Sc2NiAl [P4/mmm]; HSE06; density of electronic states g(E) within roughly 0.2 eV on either side of the Fermi level: 0.473 states/eV per atom; average electron speed at the Fermi level: 4.706 10⁵ m/s
IrB3 [P63/mmc]; GGA-PBEsol; density of electronic states g(E) within roughly 0.2 eV on either side of the Fermi level: 0.405 states/eV per atom
YbZnPb, (10-10) surface slab, approximately 8 Å thick, with Li on the outermost Zn sites; r²SCAN (remark: doubtful); density of electronic states g(E) within roughly 0.2 eV on either side of the Fermi level: 0.625 states/eV per atom
SrCu2As2 [P4/nmm], (1 0 0)-oriented surface, slab thickness = 8.5 Å; HSE06; density of electronic states g(E) within roughly 0.2 eV on either side of the Fermi level: 0.395 states/eV per atom